Calculated properties

formula, system, functional, remark, result
"clean, 2×1-reconstructed (001) face of silicon", "band of the wag of H bonded to Ge and Si (mixed with the torsion of GeH2 bonded to Ge; one mode per cell) at the reacting site after the step Ge2H6(g) → Ge2H5* + H* (at neighbouring atoms of two dimers in one row (bare Si and bare Ge)), 2.4 nm² cell", r²SCAN+rVV10, the product may have lower forms, harmonic vibrational frequency 753 1/cm; harmonic frequency of the deuterated isotopologue (D replacing H) 533 1/cm
α-cristobalite SiO2(101) with 4.9 single silanols per nm², "gain peak (mostly the O-H stretch of hydrogen-bonded OH bonded to Si; the higher in wavenumber of 2 such) in the infrared difference spectrum (after less before, reacting groups only, field normal to the surface, 20 cm-1 line width) of the step O-SiMe3* + SiH(NMe2)3 → O-SiH(NMe2)2* + SiMe3(NMe2) (earlier: SiMe3(NMe2) binds at O-H and loses NMe2 as HNMe2), 1.6 nm² cell", r²SCAN+rVV10, such values missed their lab check in r2SCAN+rVV10; the product may have lower forms, harmonic vibrational frequency 3551 1/cm
(10-10) surface of β-Si3N4 bearing 4.5 NH2 and 4.5 NH per square nanometer, "band of the symmetric N-H stretch of hydrogen-bonded NH2 bonded to Si (one mode per cell) at the reacting site after the step N-H* + HfCl4 → N-HfCl3* + HCl, 1.3 nm² cell", PBEsol, such values missed their lab check in r2SCAN+rVV10; the product may have lower forms, harmonic vibrational frequency 3326 1/cm
tetragonal stannous oxide, "H_i-F_O associate, charge 0, C2 but nearly C2v symmetry, local vibrational mode: the 2nd highest of 3", r2SCAN, -, harmonic frequency 804 1/cm; harmonic vibrational frequency of the deuterated defect (H → D) 584 1/cm
ferroelectric orthorhombic hafnium dioxide, "H_i-Ti_Hf associate, charge -2, C1 symmetry, local vibrational mode: the 3rd highest of 3", PBEsol at r²SCAN's lattice, -, harmonic frequency 1047 1/cm
bare Ru(0001), "band of the symmetric Ru-N stretch of N bonded to two C and two Ru (mixed with the motion of the slab's own bonds; one mode per cell) at the reacting site before the step NMe2* → NMe* + CH3* (earlier: NMe2 is adsorbed alone), 1.0 nm² cell", rev-vdW-DF2, such values missed their lab check in r2SCAN+rVV10, harmonic vibrational frequency 308 1/cm
uncovered (110) face of molybdenum, "band of the skeletal bend at C bonded to two C, Mo and N (mixed with the Mo-C stretch of C bonded to two C, Mo and N; the highest in wavenumber of 3 such; one mode per cell) at the reacting site after the step aniline → NHPh* + H* (aniline dissociates at a bond to H), 1.1 nm² cell", PBEsol, such values missed their lab check in r2SCAN+rVV10; the product may have lower forms, harmonic vibrational frequency 614 1/cm
amorphous InGaZnO4 with 6.9 OH per nm², "loss peak (mostly the O-H stretch of hydrogen-bonded OH bonded to Ga and In) in the infrared difference spectrum (after less before, reacting groups only, field normal to the surface, 20 cm-1 line width) of the step O-H* + MoO2Cl2 → O-MoO2Cl* + HCl, 1.2 nm² cell", r²SCAN+rVV10, "such values missed their lab check in r2SCAN+rVV10; one small patch, and a learned potential made the glass; the product may have lower forms", harmonic vibrational frequency 3369 1/cm
"W(110), with half a layer of O in threefold hollows (2×1)", "band of the skeletal bend at N bonded to two C and two W (mixed with the antisymmetric W-N stretch of N bonded to two C and two W; the lower in wavenumber of 2 such; one mode per cell) at the reacting site after the step SiMe3(NMe2) → SiMe3* + NMe2*, 1.1 nm² cell", rev-vdW-DF2, such values missed their lab check in r2SCAN+rVV10; the product may have lower forms, harmonic vibrational frequency 449 1/cm
"fluorinated hexagonal La2O3(0001), with 15.0 F per nm²", "band of the symmetric La-F stretch of F bonded to two La (mixed with the antisymmetric La-F stretch of F bonded to four La; antisymmetric La-F stretch of F bonded to three La; one mode per cell), 1.2 nm² cell", r²SCAN+rVV10, "such values missed their lab check in r2SCAN+rVV10; one of several forms of this termination; less sure, as it couples to atoms that were held", harmonic vibrational frequency 342 1/cm
"hydroxylated α-Al2O3(0001), with 15.3 bridging OH per nm²", "band of the antisymmetric Si-C stretch of CH3 bonded to Si (mixed with the Al-O stretch of OH bonded to two Al; rock of CH3 bonded to Si; 2 modes per cell) at the reacting site before the step O-SiMe3* + ZnEt2 → O-ZnEt* + SiMe3Et (earlier: SiMe3(NMe2) binds at O-H and loses NMe2 as HNMe2), 1.4 nm² cell", rev-vdW-DF2, such values missed their lab check in r2SCAN+rVV10, harmonic vibrational frequency (intensity-weighted average) 648 1/cm
uncovered (110) face of tantalum, "band of the bend of CH bonded to two C and Ru (mixed with the C-C stretch of CH bonded to two C and Ru; the 4th highest in wavenumber of 6 such; 2 modes per cell) at the reacting site after the step RuCp2 → Ru(C5H5)* + C5H5*, 1.2 nm² cell", rev-vdW-DF2, such values missed their lab check in r2SCAN+rVV10; the product may have lower forms, harmonic vibrational frequency (intensity-weighted average) 991 1/cm